With PBE+D3(BJ), we obtain for a neutral Vac_Mg center (next to 2 Al and 10 Mg) in hexagonal Mg14AlBi (P-6m2) (32-atom cell) an electronic density of states near the Fermi level (within about 0.4 eV) of 0.408 states/eV per atom. With DFT-r2SCAN, we obtain for monoclinic Zr3Ti11MoN15 (Cm) an electronic density of states near the Fermi level (within about 0.4 eV) of 0.391 states/eV per atom. With SCAN, we obtain for Sr2TiRuO6 (P4/mmm) an electronic density of states near the Fermi level (within about 0.4 eV) of 0.373 states/eV per atom. With DFT-PBEsol, we obtain for a neutral Vac_Cu center (next to 8 Al and 6 Cu) in orthorhombic IrCu5Al6 (Pmmm) (24-atom cell) an electronic density of states near the Fermi level (within about 0.4 eV) of 0.259 states/eV per atom. With DFT-PBE, we obtain for orthorhombic FeCo2Ni (Cmmm) an electronic density of states near the Fermi level (within about 0.4 eV) of 1.062 states/eV per atom, a spin polarization P close to the Fermi level of -60.58 % and a maximum local spin moment of 2.561 μ_B. Calculations on a Na_Hf center in trigonal HfMoN2 (P3m1) (1 in 9) with DFT-r2SCAN yield an electronic density of states near the Fermi level (within about 0.4 eV) of 0.482 states/eV per atom. With DFT-PBEsol, we obtain for a Cl_O center in rutile-type RuO2 (6.25% Cl) (remark: doubtful: the average over energy may be far from the value at the Fermi level itself, and can even change the other way) an electronic density of states near the Fermi level (within about 0.4 eV) of 0.628 states/eV per atom. Calculations on Sc3NSe3 (P-62m) with DFT (LDA) yield an electronic density of states near the Fermi level (within about 0.4 eV) of 0.108 states/eV per atom. With DFT-PBEsol, we obtain for a sheet of MoSeTe (remark: doubtful) an electronic density of states near the Fermi level (within about 0.4 eV) of 0.284 states/eV per atom. With SCAN, we obtain for orthorhombic LaCu2Pt3 (Cmmm) an electronic density of states near the Fermi level (within about 0.4 eV) of 0.426 states/eV per atom. Calculations on an Ag_Re center in orthorhombic TaRe (Cmmm) (1 in 16) with DFT-r2SCAN yield an electronic density of states near the Fermi level (within about 0.4 eV) of 0.504 states/eV per atom. Calculations on a Ni_Si center (next to 6 Co, 1 Pt and 6 Si) in rhombohedral Co3PtSi4 (R3) (6.25% Ni) with DFT-PBE yield an electronic density of states near the Fermi level (within about 0.4 eV) of 0.379 states/eV per atom.